1. Bi$_2$O$_2$Te (I4/mmm): MACE-MPA-0 (machine-learned potential) E$_f$ -1.0 eV atom⁻¹
2. ordered In$_{0.5}$Ga$_{0.5}$Se (P-3m1), 2D form, 1-layer: r²SCAN+D3(BJ)+SOC (remark: doubtful: it includes the strain energy of another functional's geometry) E$_f$ -0.6 eV atom⁻¹
3. BaAgAs (P6$_3$/mmc): optB88-vdW (remark: doubtful: it includes the strain energy of another functional's geometry) E$_f$ -0.8 eV atom⁻¹
4. SnPbSi$_4$Ge$_6$ (Pm): r²SCAN E$_f$ 0.1 eV atom⁻¹
5. Ba$_3$Pb$_2$Ge$_7$ (C2/m): GGA-PBE E$_f$ -0.3 eV atom⁻¹
6. rock-salt SrTe: GGA-PBE E$_f$ -1.7 eV atom⁻¹
7. PtMo$_3$Se$_8$ (Pmm2): rVV10 E$_f$ -0.4 eV atom⁻¹
8. YRu2P2 (I4/mmm): AM05 (remark: doubtful: it includes the strain energy of another functional's geometry) E$_f$ -1.1 eV atom⁻¹
9. Mg$_2$Be$_4$PN$_3$ (Cm): PET-OMAD-S (machine-learned potential) E$_f$ -0.8 eV atom⁻¹
10. Hf$_2$ZrS$_4$Se$_2$ (Cm): PET-OMat-S+D3(BJ) (machine-learned potential) E$_f$ -1.6 eV atom⁻¹
11. CdSnO$_3$ (C2/m): r²SCAN (remark: doubtful: it includes the strain energy of another functional's geometry) E$_f$ -1.6 eV atom⁻¹
12. Ti$_4$CN$_3$ (P4/mmm): GGA-PBE E$_f$ -1.5 eV atom⁻¹
13. CaPbSnHfO$_6$ (Pmm2): MACE-MPA-0 (machine-learned potential) E$_f$ -2.5 eV atom⁻¹
14. Rb$_2$O (R-3m): r²SCAN (remark: doubtful: it includes the strain energy of another functional's geometry) E$_f$ -1.0 eV atom⁻¹ [experimental value: Rb2O (Fm-3m): formation enthalpy = -339 kJ/mol (298 K)]
15. Mn$_3$As$_2$ (C2/m): SevenNet-l3i5 (machine-learned potential) E$_f$ -0.2 eV atom⁻¹
16. 3R-MoS$_2$ (R3m), 2D form, 1-layer: vdW-DF-cx (remark: doubtful: it includes the strain energy of another functional's geometry) E$_f$ -1.0 eV atom⁻¹
17. ZrCuSiAs (P4/nmm): PET-OMat-S (machine-learned potential) E$_f$ -0.6 eV atom⁻¹
18. ZrTiO4 (C2/m): SevenNet-l3i5 (machine-learned potential) E$_f$ -3.2 eV atom⁻¹ [experimental value: ZrTiO4 (Pbcn): formation enthalpy = -2024.1 kJ/mol (298 K)]
19. ordered In$_{0.5}$Ga$_{0.5}$Sb (P3m1): PET-OMAD-S (machine-learned potential) E$_f$ -0.1 eV atom⁻¹
20. GeSnO4 (C2): GGA-PBEsol E$_f$ -1.5 eV atom⁻¹
21. PbSiC$_2$ (R3m): GGA-PBEsol E$_f$ 0.8 eV atom⁻¹
22. BaCaMg8Y2 (P3m1): WC E$_f$ -0.1 eV atom⁻¹
23. defect chalcopyrite CdIn$_2$Se$_4$: PET-OMAD-S (machine-learned potential) E$_f$ -0.5 eV atom⁻¹
24. Pt$_3$Au (Pm-3m): GGA-PBEsol E$_f$ 0.1 eV atom⁻¹
25. NbWS$_4$ (Cm), 2D form, 1-layer: MACE-MPA-0 (machine-learned potential) (remark: doubtful: it includes the strain energy of another functional's geometry) E$_f$ -0.9 eV atom⁻¹
26. Ge5Si (Imm2): PET-OMAD-S (machine-learned potential) E$_f$ 0.0 eV atom⁻¹
27. ordered Cs$_{0.5}$K$_{0.5}$F (P4/mmm): PET-MAD-S 1.6 (machine-learned potential) E$_f$ -2.9 eV atom⁻¹
28. CdMgAl$_4$O$_8$ (F-43m): GGA-PBEsol E$_f$ -2.8 eV atom⁻¹
29. LuBa2Cu3O6 (P4/mmm): GGA-PBEsol E$_f$ -1.9 eV atom⁻¹
30. Ge2AsP (Cm), sheet, 1 layer: PBE+D3 (remark: doubtful: it includes the strain energy of another functional's geometry) E$_f$ 0.1 eV atom⁻¹
31. GaInAsBi (R3m): GGA-PBE E$_f$ -0.1 eV atom⁻¹
32. TiSnTe$_4$ (Imma): PBE+rVV10L (remark: doubtful: it includes the strain energy of another functional's geometry) E$_f$ -0.4 eV atom⁻¹